Calculated properties

formula & space group & system & method & barrier for electrons from cubic ZnS by HSE06 [eV] & barrier for holes from cubic ZnS by HSE06 [eV] & limiting barrier from cubic ZnS by HSE06 [eV] \\
\hline
ZnGaAsS(11$\bar{2}$0) surface & R3m, #160 & against: ZnS & band alignment (HSE06, as a correction to r2SCAN+rVV10) & -0.14 & -1.25 & -1.25 \\